Computed values

| Compound | Symmetry | Method | Mean bond length at the Ta site for 8-fold coordination [angstrom] |
|---|---|---|---|
| TaWMo | Cmmm | r2SCAN | 2.783 |